Calculated properties

Q: What does DFT-PBEsol give for PbY3C (Pm-3m) ((110)-plane biaxial strain: +1.6%)?
A: The DOS within ~0.2 eV of E_F is 0.465 states/eV per atom, the strain energy per atom is 6.504 meV atom⁻¹ and the mean biaxial stress (tension positive) is 2.818 GPa.

Task: estimate the DFT-HSE06 result for CuAgWNb (Pmm2).
Answer: DOS within ~0.2 eV of E_F 0.502 states/eV per atom and Fermi velocity averaged over the Fermi surface 5.327 10⁵ m/s

Q: What does MACE-MPA-0 (machine-learned potential) give for Hg2Pd4Mg3 (P-3m1)?
A: The single-crystal elastic constant C11 is 149.8 GPa, the single-crystal elastic constant C12 is 68.50 GPa, the single-crystal elastic constant C13 is 53.82 GPa, the single-crystal elastic constant C33 is 122.7 GPa and the single-crystal elastic constant C44 is 18.44 GPa.

Q: What does SevenNet-l3i5 (machine-learned potential) give for Zr2NbWN4 (C2/m)?
A: The heat of formation is -1.04 eV atom⁻¹.

Q: What does r2SCAN+rVV10 give for AlPtCoTi (F-43m) ([001] axis strained uniaxially by +2.4%) (remark: doubtful)?
A: The strain energy per atom is 3.404 meV atom⁻¹ and the uniaxial tensile stress (negative in compression) is 3.332 GPa.

Q: What does DFT (LDA) give for SnHgS (Cmcm) (at a pressure of 1 GPa)?
A: The DOS within ~0.2 eV of E_F is 0.107 states/eV per atom.

Q: What does DFT-r2SCAN give for double perovskite MoNiBa2O6 (Fm-3m)?
A: The net spin moment is 0.20 μ_B/atom.

Q: What does DFT-r2SCAN give for Ir2MgS6 (Cmmm)?
A: The volume is 18.7 Å³/atom.

Task: estimate the PBE0-1/3 result for LiBa2CuSb2 (P-6m2).
Answer: calculated direct band gap 2.132 eV

Q: What does DFT-HSE06 give for AlTaK2O6 (Fm-3m) ([001] axis strained uniaxially by -1.5%)?
A: The calculated bandgap is 0.00 eV.

Q: What does r2SCAN+rVV10 give for Pt4Cu3Sn (I4/mmm)?
A: The volume is 14.2 Å³/atom.

Q: What does PET-MAD-S 1.6+D3(BJ) (machine-learned potential) give for MgCd2Zn3S6 (P3m1) (P3m1 order with 7% unlike pairs)?
A: The heat of formation is -1.08 eV atom⁻¹.